Computed values

[r2SCAN's bands fitted to HSE06's (with spin-orbit coupling)] TlCu3S2 (P21/c): band gap of the bands used, in HSE06 with spin-orbit coupling = 1.05 eV
[r2SCAN meta-GGA] ZnBe4Se5 (I-4): bulk modulus = 76 GPa
[Boltzmann equation in the hybrid HSE06] CuBe₂AlTe₄ (#82), temperature: 300: mean lattice thermal conductivity in HSE06 at 300 K = 17.7 W/(m K), lattice thermal conductivity in its worst direction at 300 K by the Boltzmann equation in HSE06 = 16.81 W/(m K), ratio of the best direction's lattice thermal conductivity to the worst's at 300 K by the Boltzmann equation in HSE06 = 1.08, mean width of the phonons, as a share of their frequency, at 300 K by the Boltzmann equation in HSE06 = 0.75 %, share of the lattice thermal conductivity that is tunnelling between modes at 300 K by the Boltzmann equation in HSE06 = 0.33 %
[r2SCAN meta-GGA] LiMg₂Ga₄ (110) (#139): surface energy = 0.6 J/m²
[r2SCAN meta-GGA] BeSiAs₂ (#26): formation energy = -0.3 eV per atom
[r2SCAN meta-GGA] TlTbF₄ (0001) (#156): surface energy = 0.2 J/m²
[r2SCAN+rVV10] AgMgBe2AlTe5 (P1): bulk modulus = 51 GPa
[r2SCAN+rVV10] K2Cu3Se3 (Cmc21): bulk modulus = 34 GPa